Computed values

At the hybrid DFT (HSE06) level, antiperovskite Co₃InN (remark: without LO-TO splitting) shows a highest optical phonon frequency at Γ of 581 cm⁻¹.
At the PET-OMAD-S (machine-learned potential) level, monoclinic Y₂C₃N₆ (C2/m) (biaxially strained by -4.5% in the (001) plane, cell otherwise fixed) shows a strain-induced change in total energy of 33.73 meV/atom and an avg. in-plane stress (+ = tension) of -10.59 GPa.
At the DFT (r2SCAN) level, cubic LiHfPdGa (F4̄3m) shows an orientationally averaged effective hole mass (harmonic average) of 0.517 m_e.
According to PET-OMat-S (machine-learned potential), orthorhombic Ti₃MoN₂ (Imm2) has a lowest ω_opt(Γ) (< 0 if imaginary) of 159.2 cm⁻¹.
At the SevenNet-l3i5 (machine-learned potential) level, rhombohedral ordered K₀.₅Na₀.₅NbO₃ (R3m) shows a formation energy of -2.4 eV atom⁻¹.
At the PBEsol on HSE06 bands + SOC level, rhombohedral ordered Sn₀.₂₅Si₀.₇₅ (R3m) shows a μn (directional avg., T = 300 K) of 600.3 cm² V⁻¹ s⁻¹, a 300 K electron mobility parallel to the basal plane of 640.3 cm² V⁻¹ s⁻¹, a c-axis electron mobility at 300 K of 520.4 cm² V⁻¹ s⁻¹, an average electron mobility in the strained plane at 300 K of 640.3 cm² V⁻¹ s⁻¹ and an out-of-plane component of the electron mobility μn under in-plane strain (300 K) of 520.4 cm² V⁻¹ s⁻¹.
At the r²SCAN+rVV10 level, monoclinic Sb₂SSeTe (P2₁/m) (remark: doubtful: it includes the strain energy of another functional's geometry) shows a formation energy of -0.2 eV atom⁻¹.
At the DFT (r2SCAN) level, SrAl2Te4 (P4/nbm) (-1% biaxial strain in the (110) plane) shows a V/N of 33 Å³/atom.
At the AM05 level, tetragonal GeS₂ (I4̄2d) (remark: without LO-TO splitting) shows a highest optical phonon frequency at Γ of 397 cm⁻¹.
According to PET-MAD-S 1.6 (machine-learned potential), trigonal WNbC (P3̄m1) (remark: without LO-TO splitting) has a highest optical phonon frequency at Γ of 621 cm⁻¹.
According to DFT (LDA), tetragonal Zr₂PbAsTe₂ (P4̄m2) (remark: without LO-TO splitting) has a highest optical phonon frequency at Γ of 209 cm⁻¹.
At the DFT-PBEsol level, hexagonal Sc₂Se (P6₃mc) (lattice parameters set to Sc₂S values) shows an average DOS within approximately ±0.2 eV of the Fermi level of 0.858 states/eV per atom.